First-principles data

Q: What does r²SCAN give for the Si-O pair (Si on Cu's site and interstitial O) in Cu (space group Fm-3m) (108-site supercell) (remark: not checked against measurements; only an order of magnitude, with no vibrational entropy)?
A: The log10 of the equilibrium pairing constant (the pairs' concentration over the product of the lone atoms', all per host atom, in dilute solution at 100 °C) is 9.5 and the log10 of the equilibrium pairing constant (the pairs' concentration over the product of the lone atoms', all per host atom, in dilute solution at 400 °C) is 5.6.